Computed values

Q: What does r2SCAN meta-GGA give for TiSbO3Cl (space group C2/m)?
A: The r2SCAN band gap without spin-orbit coupling is 1.92 eV.